formula & space group & case & theory & remark & result \\
\hline
BaSrCo2O6 & P4/mmm & started as P4/m & GGA-PBEsol & - & density of states within about 0.2 eV of the Fermi level 0.697 states/eV per atom; spin polarisation near the Fermi level -75.28 %; largest spin moment on one atom 1.882 μB; energy relative to the P4/mmm structure 0.00 meV/atom \\
Cu3 Ti2 & I4/mmm & biaxial ε$_∥$ = +1%, (001) plane & vdW-DF-cx & doubtful: the smearing may have much effect on the result & density of states within about 0.2 eV of the Fermi level 1.053 states/eV per atom; largest spin moment on one atom 0.000 μB \\
Ge4 Ti1 V1 & F222 & (001) plane strained biaxially by +2.4%, remaining dimensions unchanged & r2SCAN meta-GGA & - & density of states within about 0.2 eV of the Fermi level 0.460 states/eV per atom; energy relative to the unstrained cell 13.31 meV/atom; mean in-plane stress, positive in tension 5.723 GPa \\
Pb2 Se6 Te1 & C2/m & - & rev-vdW-DF2 & - & density of states within about 0.2 eV of the Fermi level 0.282 states/eV per atom \\
Co8 Cr1 & I4/mmm & [100] axis strained uniaxially by +1.6% & r2SCAN meta-GGA & doubtful & density of states within about 0.2 eV of the Fermi level 0.797 states/eV per atom; spin polarisation near the Fermi level -41.44 %; largest spin moment on one atom 1.752 μB \\
Cd1 Hg1 Mg1 Te3 & I4mm & under 1 GPa pressure & vdW-DF-C09 & - & density of states within about 0.2 eV of the Fermi level 0.347 states/eV per atom \\
Ag1 Al3 Ba2 Mg4 & P$\bar{4}$m2 & - & r2SCAN meta-GGA & - & density of states within about 0.2 eV of the Fermi level 0.527 states/eV per atom \\
Ga3 Nb4 & P6/mmm & [1$\bar{1}$00] axis strained uniaxially by +1% & GGA-PBEsol & - & density of states within about 0.2 eV of the Fermi level 0.844 states/eV per atom; energy relative to the unstrained cell 0.897 meV/atom; uniaxial stress, positive in tension 1.883 GPa \\
Ni1 Pt3 Te4 & Fmmm & - & r2SCAN meta-GGA & - & density of states within about 0.2 eV of the Fermi level 0.137 states/eV per atom \\
RuCo2Si4 & R-3m & - & DFT-LDA & - & density of states within about 0.2 eV of the Fermi level 0.469 states/eV per atom \\
Cu2 Ge1 S3 & Imm2 & under 10 GPa pressure & PBEsol+D3(BJ) & - & density of states within about 0.2 eV of the Fermi level 0.050 states/eV per atom \\
Pd3 Sb4 & C2/m & under 7.5 GPa pressure & GGA-PBEsol & - & density of states within about 0.2 eV of the Fermi level 0.410 states/eV per atom \\
Sb1 Sc1 V1 & I4/mmm & - & GGA-PBEsol & - & density of states within about 0.2 eV of the Fermi level 0.785 states/eV per atom; shear modulus (Hill average) 56.20 GPa; Young's modulus (Hill average) 144.4 GPa; elastic constant C11 151.9 GPa; elastic constant C12 88.76 GPa; elastic constant C13 81.84 GPa \\
Cr3Si-type Mo$_3$Sn & - & - & r2SCAN meta-GGA & - & density of states within about 0.2 eV of the Fermi level 0.556 states/eV per atom; shear modulus (Hill average) 111.9 GPa; Young's modulus (Hill average) 289.0 GPa; elastic constant C11 423.2 GPa; elastic constant C12 135.1 GPa; elastic constant C44 94.42 GPa \\
Bi2 La1 Ni1 & P4/nmm & - & optB88-vdW & - & density of states within about 0.2 eV of the Fermi level 0.687 states/eV per atom \\
As3 S1 Sc4 & Cmmm & fixed Sc$_4$P$_3$S cell & r2SCAN meta-GGA & - & density of states within about 0.2 eV of the Fermi level 0.209 states/eV per atom \\